DFT results

* dissociative electron attachment to gas-phase MoOF4 yielding F⁻ and MoOF3: B2GP-PLYP-D3(BJ)//ωB97X-D3(BJ) (remark: not checked against measurements) thermochemical reaction threshold ΔE(0 K) 1.10 eV
* electron-impact fragmentation of SiCl3(O2CH) gas into the positive ion SiCl3⁺ and the negative ion O2CH⁻: CCSD(T)//ωB97X-D3(BJ) (remark: not checked against measurements) thermochemical reaction threshold ΔE(0 K) 9.46 eV
* gas-phase EI fragmentation ZrCl3(OCH2CF3) + e⁻ → [OCH2CF3]⁺ (rearrangement ion) + ZrCl3 + 2e⁻: B2GP-PLYP-D3(BJ)//ωB97X-D3(BJ) (remark: not checked against measurements) thermochemical reaction threshold ΔE(0 K) 12.91 eV
* the gas-phase dissociative ionization e⁻ + ReO2F → ReO2 + F⁺ + 2 e⁻: CCSD(T)//ωB97X-D3(BJ) (remark: not checked against measurements; some of this molecule's thresholds have a large triples correction) thermochemical reaction threshold ΔE(0 K) 23.36 eV